Computed values

## scandium–cesium neutral-atom pair in isolation, putative electronic ground state
scalar-relativistic r2SCAN results
energy of the next electron configuration found above the lowest (0.35 Å apart): 0.97 eV
energy of the next electron configuration found above the lowest (0.6 Å apart): 0.66 eV
energy of the next electron configuration found above the lowest (1 Å apart): 0.11 eV
energy of the next electron configuration found above the lowest (1.1 Å apart): 0.24 eV
energy of the next electron configuration found above the lowest (1.3 Å apart): 0.23 eV
energy of the next electron configuration found above the lowest (1.4 Å apart): 0.02 eV

## lithium–mercury neutral-atom pair in isolation, putative electronic ground state
scalar-relativistic r2SCAN results
energy of the next electron configuration found above the lowest (1 Å apart): 0.75 eV
energy of the next electron configuration found above the lowest (1.1 Å apart): 0.56 eV
energy of the next electron configuration found above the lowest (1.2 Å apart): 0.47 eV
energy of the next electron configuration found above the lowest (1.3 Å apart): 0.40 eV
energy of the next electron configuration found above the lowest (1.4 Å apart): 0.33 eV
energy of the next electron configuration found above the lowest (1.5 Å apart): 0.25 eV

## an isolated pair of neutral C and Pd atoms, lowest electronic state found
scalar-relativistic r2SCAN results
energy of the next electron configuration found above the lowest (1.2 Å apart): 0.49 eV
energy of the next electron configuration found above the lowest (1.3 Å apart): 0.38 eV
energy of the next electron configuration found above the lowest (1.4 Å apart): 0.27 eV
energy of the next electron configuration found above the lowest (1.5 Å apart): 0.17 eV

## silver–lead neutral-atom pair in isolation, putative electronic ground state
scalar-relativistic r2SCAN results
energy of the next electron configuration found above the lowest (0.6 Å apart): 0.14 eV
energy of the next electron configuration found above the lowest (0.9 Å apart): 0.30 eV
energy of the next electron configuration found above the lowest (1 Å apart): 0.90 eV
energy of the next electron configuration found above the lowest (1.1 Å apart): 0.32 eV
energy of the next electron configuration found above the lowest (1.2 Å apart): 0.46 eV
energy of the next electron configuration found above the lowest (1.3 Å apart): 0.86 eV

## an isolated pair of neutral Cr and Mn atoms, lowest electronic state found
scalar-relativistic r2SCAN results
energy of the next electron configuration found above the lowest (1.5 Å apart): 0.68 eV
energy of the next electron configuration found above the lowest (1.6 Å apart): 0.31 eV
energy of the next electron configuration found above the lowest (1.8 Å apart): 0.28 eV
energy of the next electron configuration found above the lowest (2 Å apart): 0.36 eV
energy of the next electron configuration found above the lowest (2.2 Å apart): 0.46 eV

## carbon–magnesium neutral-atom pair in isolation, putative electronic ground state
scalar-relativistic r2SCAN results
energy of the next electron configuration found above the lowest (0.8 Å apart): 0.10 eV
energy of the next electron configuration found above the lowest (0.9 Å apart): 0.23 eV
energy of the next electron configuration found above the lowest (1 Å apart): 0.13 eV
energy of the next electron configuration found above the lowest (1.1 Å apart): 0.13 eV
energy of the next electron configuration found above the lowest (1.2 Å apart): 0.53 eV
energy of the next electron configuration found above the lowest (1.3 Å apart): 0.26 eV

## hydrogen–zirconium neutral-atom pair in isolation, putative electronic ground state
scalar-relativistic r2SCAN results
energy of the next electron configuration found above the lowest (0.05 Å apart): 0.21 eV
energy of the next electron configuration found above the lowest (0.07 Å apart): 0.31 eV
energy of the next electron configuration found above the lowest (0.1 Å apart): 0.41 eV
energy of the next electron configuration found above the lowest (0.125 Å apart): 0.44 eV
energy of the next electron configuration found above the lowest (0.15 Å apart): 0.46 eV
energy of the next electron configuration found above the lowest (0.2 Å apart): 0.46 eV

## silicon–zinc neutral-atom pair in isolation, putative electronic ground state
scalar-relativistic r2SCAN results
energy of the next electron configuration found above the lowest (0.2 Å apart): 0.38 eV
energy of the next electron configuration found above the lowest (0.7 Å apart): 0.02 eV
energy of the next electron configuration found above the lowest (0.8 Å apart): 0.64 eV
energy of the next electron configuration found above the lowest (0.9 Å apart): 0.50 eV
energy of the next electron configuration found above the lowest (1 Å apart): 0.09 eV
energy of the next electron configuration found above the lowest (1.1 Å apart): 0.26 eV

## boron–nitrogen neutral-atom pair in isolation, putative electronic ground state
scalar-relativistic r2SCAN results
energy of the next electron configuration found above the lowest (0.07 Å apart): 0.81 eV
energy of the next electron configuration found above the lowest (0.15 Å apart): 0.13 eV
energy of the next electron configuration found above the lowest (1.1 Å apart): 0.38 eV

## chromium–silver neutral-atom pair in isolation, putative electronic ground state
scalar-relativistic r2SCAN results
energy of the next electron configuration found above the lowest (0.25 Å apart): 0.60 eV
energy of the next electron configuration found above the lowest (0.35 Å apart): 0.71 eV
energy of the next electron configuration found above the lowest (0.5 Å apart): 0.96 eV
energy of the next electron configuration found above the lowest (0.6 Å apart): 0.10 eV
energy of the next electron configuration found above the lowest (0.7 Å apart): 0.39 eV
energy of the next electron configuration found above the lowest (0.8 Å apart): 0.38 eV

## an isolated pair of neutral Mn and Sr atoms, lowest electronic state found
scalar-relativistic r2SCAN results
energy of the next electron configuration found above the lowest (1.4 Å apart): 0.88 eV
energy of the next electron configuration found above the lowest (1.5 Å apart): 0.26 eV
energy of the next electron configuration found above the lowest (1.6 Å apart): 0.28 eV
energy of the next electron configuration found above the lowest (1.8 Å apart): 0.88 eV
energy of the next electron configuration found above the lowest (2 Å apart): 0.67 eV
energy of the next electron configuration found above the lowest (2.2 Å apart): 0.53 eV

## chromium–platinum neutral-atom pair in isolation, putative electronic ground state
scalar-relativistic r2SCAN results
energy of the next electron configuration found above the lowest (0.3 Å apart): 0.18 eV
energy of the next electron configuration found above the lowest (0.35 Å apart): 0.71 eV
energy of the next electron configuration found above the lowest (0.4 Å apart): 0.96 eV
energy of the next electron configuration found above the lowest (0.45 Å apart): 0.23 eV
energy of the next electron configuration found above the lowest (0.5 Å apart): 0.30 eV
energy of the next electron configuration found above the lowest (0.6 Å apart): 0.48 eV

## an isolated pair of neutral Ni and Au atoms, lowest electronic state found
scalar-relativistic r2SCAN results
energy of the next electron configuration found above the lowest (0.35 Å apart): 0.16 eV
energy of the next electron configuration found above the lowest (0.4 Å apart): 0.08 eV
energy of the next electron configuration found above the lowest (0.45 Å apart): 0.75 eV
energy of the next electron configuration found above the lowest (1.1 Å apart): 0.89 eV
energy of the next electron configuration found above the lowest (1.2 Å apart): 0.92 eV
energy of the next electron configuration found above the lowest (1.3 Å apart): 0.48 eV

## an isolated pair of neutral He and Kr atoms, lowest electronic state found
scalar-relativistic r2SCAN results
energy of the next electron configuration found above the lowest (0.3 Å apart): 0.61 eV
energy of the next electron configuration found above the lowest (0.35 Å apart): 0.67 eV
energy of the next electron configuration found above the lowest (0.4 Å apart): 0.76 eV
energy of the next electron configuration found above the lowest (0.45 Å apart): 0.93 eV
energy of the next electron configuration found above the lowest (0.8 Å apart): 0.65 eV
energy of the next electron configuration found above the lowest (0.9 Å apart): 0.47 eV

## an isolated pair of neutral Co and Hf atoms, lowest electronic state found
scalar-relativistic r2SCAN results
energy of the next electron configuration found above the lowest (0.3 Å apart): 0.89 eV
energy of the next electron configuration found above the lowest (0.4 Å apart): 0.58 eV
energy of the next electron configuration found above the lowest (0.45 Å apart): 0.17 eV
energy of the next electron configuration found above the lowest (0.5 Å apart): 0.13 eV
energy of the next electron configuration found above the lowest (0.6 Å apart): 0.16 eV
energy of the next electron configuration found above the lowest (0.7 Å apart): 0.66 eV

## neon–silver neutral-atom pair in isolation, putative electronic ground state
scalar-relativistic r2SCAN results
energy of the next electron configuration found above the lowest (0.2 Å apart): 0.39 eV
energy of the next electron configuration found above the lowest (0.25 Å apart): 0.49 eV
energy of the next electron configuration found above the lowest (0.3 Å apart): 0.36 eV
energy of the next electron configuration found above the lowest (0.35 Å apart): 0.14 eV
energy of the next electron configuration found above the lowest (0.4 Å apart): 0.80 eV
energy of the next electron configuration found above the lowest (0.45 Å apart): 0.27 eV

## sulfur–scandium neutral-atom pair in isolation, putative electronic ground state
scalar-relativistic r2SCAN results
energy of the next electron configuration found above the lowest (0.5 Å apart): 0.48 eV
energy of the next electron configuration found above the lowest (0.8 Å apart): 0.15 eV
energy of the next electron configuration found above the lowest (0.9 Å apart): 0.36 eV
energy of the next electron configuration found above the lowest (1 Å apart): 0.20 eV
energy of the next electron configuration found above the lowest (1.1 Å apart): 0.19 eV
energy of the next electron configuration found above the lowest (1.2 Å apart): 0.08 eV

## helium–manganese neutral-atom pair in isolation, putative electronic ground state
scalar-relativistic r2SCAN results
energy of the next electron configuration found above the lowest (0.9 Å apart): 0.33 eV
energy of the next electron configuration found above the lowest (1 Å apart): 0.42 eV
energy of the next electron configuration found above the lowest (1.1 Å apart): 0.36 eV
energy of the next electron configuration found above the lowest (1.2 Å apart): 0.16 eV
energy of the next electron configuration found above the lowest (1.3 Å apart): 0.38 eV
energy of the next electron configuration found above the lowest (1.4 Å apart): 0.48 eV

## potassium–hafnium neutral-atom pair in isolation, putative electronic ground state
scalar-relativistic r2SCAN results
energy of the next electron configuration found above the lowest (2.6 Å apart): 0.28 eV
energy of the next electron configuration found above the lowest (2.8 Å apart): 0.29 eV
energy of the next electron configuration found above the lowest (3 Å apart): 0.22 eV

## selenium–antimony neutral-atom pair in isolation, putative electronic ground state
scalar-relativistic r2SCAN results
energy of the next electron configuration found above the lowest (0.8 Å apart): 0.36 eV
energy of the next electron configuration found above the lowest (0.9 Å apart): 0.94 eV

## an isolated pair of neutral Si and Pb atoms, lowest electronic state found
scalar-relativistic r2SCAN results
energy of the next electron configuration found above the lowest (0.6 Å apart): 0.03 eV
energy of the next electron configuration found above the lowest (0.7 Å apart): 0.88 eV
energy of the next electron configuration found above the lowest (1.8 Å apart): 0.55 eV
energy of the next electron configuration found above the lowest (2 Å apart): 0.21 eV
energy of the next electron configuration found above the lowest (2.2 Å apart): 0.43 eV

## bromine–molybdenum neutral-atom pair in isolation, putative electronic ground state
scalar-relativistic r2SCAN results
energy of the next electron configuration found above the lowest (0.3 Å apart): 0.06 eV
energy of the next electron configuration found above the lowest (0.45 Å apart): 0.49 eV
energy of the next electron configuration found above the lowest (0.6 Å apart): 0.13 eV
energy of the next electron configuration found above the lowest (0.7 Å apart): 0.18 eV
energy of the next electron configuration found above the lowest (0.8 Å apart): 0.32 eV
energy of the next electron configuration found above the lowest (0.9 Å apart): 0.58 eV

## fluorine–chromium neutral-atom pair in isolation, putative electronic ground state
scalar-relativistic r2SCAN results
energy of the next electron configuration found above the lowest (0.125 Å apart): 0.68 eV
energy of the next electron configuration found above the lowest (0.15 Å apart): 0.45 eV
energy of the next electron configuration found above the lowest (0.2 Å apart): 0.37 eV
energy of the next electron configuration found above the lowest (0.25 Å apart): 0.65 eV
energy of the next electron configuration found above the lowest (0.35 Å apart): 0.75 eV
energy of the next electron configuration found above the lowest (0.4 Å apart): 0.37 eV

## lithium–gallium neutral-atom pair in isolation, putative electronic ground state
scalar-relativistic r2SCAN results
energy of the next electron configuration found above the lowest (0.07 Å apart): 0.94 eV
energy of the next electron configuration found above the lowest (0.1 Å apart): 0.86 eV
energy of the next electron configuration found above the lowest (0.125 Å apart): 0.99 eV
energy of the next electron configuration found above the lowest (1.5 Å apart): 0.99 eV
energy of the next electron configuration found above the lowest (1.6 Å apart): 0.70 eV
energy of the next electron configuration found above the lowest (1.8 Å apart): 0.18 eV